r2SCAN+SOC predicts that F₄FrK₃ (space group #65) (remark: doubtful) has a direction-averaged hole mass m_h (harmonic mean) of 2.737 m0. HSE06 gives KTlSe3 (space group Cmc21) a direction-averaged hole mass m_h (harmonic mean) of 1.023 m0. r2SCAN+D3(BJ)-ATM gives Ge₂Mg₂O₈Sn (space group #12) a direction-averaged hole mass m_h (harmonic mean) of 2.907 m0. PBEsol predicts that Al₃O₆Sc (space group #187) has a direction-averaged hole mass m_h (harmonic mean) of 0.823 m0, a shear modulus (VRH average) of 61.68 GPa, an E_Hill of 167.7 GPa, a C11 of 299.3 GPa and a C12 of 246.5 GPa.